Calculated properties

compound, space group, system, theory, result
InCu₃S₂, C2/m, -, PBEsol, lowest optical phonon frequency at Γ (imaginary shown as negative) 13.64 cm⁻¹
CuHf₂Bi₃, P4̄m2, -, HSE06, lowest optical phonon frequency at Γ (imaginary shown as negative) 52.65 cm⁻¹
LiIrBi₂O₆, R3, -3.6% equibiaxial strain in (112̄0), r2SCAN, lowest optical phonon frequency at Γ (imaginary shown as negative) 89.44 cm⁻¹
LuScIn2N4, P2/m, -, PBEsol, lowest optical phonon frequency at Γ (imaginary shown as negative) 99.37 cm⁻¹; mean electronic dielectric constant ε_∞ 9.109; average κ_L at room temperature 9.414 W/(m·K); lattice thermal conductivity (κ_xx + κ_yy + κ_zz)/3 at room temperature with one isotope per element 9.419 W/(m·K); directionally averaged long-wavelength refractive index 3.018
α-Ta2C, P-3m1, +2.4% shear strain between [11-20] and [1-100], MACE-MPA-0 (machine-learned potential), lowest optical phonon frequency at Γ (imaginary shown as negative) 111.4 cm⁻¹
ZnIn6SnN8, P-42m, -, r2SCAN, lowest optical phonon frequency at Γ (imaginary shown as negative) 90.98 cm⁻¹
Bi₂WO₆, Aea2, uniaxial [010] strain of -2.25%, PBEsol, lowest optical phonon frequency at Γ (imaginary shown as negative) -40.26 cm⁻¹; mean electronic dielectric constant ε_∞ 6.389; directionally averaged long-wavelength refractive index 2.528
Sc₃AsS₂Se₄, Cm, -, MACE-MPA-0+D3(BJ) (machine-learned potential), lowest optical phonon frequency at Γ (imaginary shown as negative) 68.48 cm⁻¹